Computed values

Task: estimate the HSE06 result for Ag3Br7Ir [#8].
Answer: computed least direct gap 0.33 eV